First-principles data

ScZr5N6 (C2/m) by r2SCAN => shear modulus 162 GPa, Young's modulus 402 GPa, Poisson ratio 0.24, density 6.79 g/cm³, hydrostatic bulk modulus 256 GPa, universal anisotropy index 0.22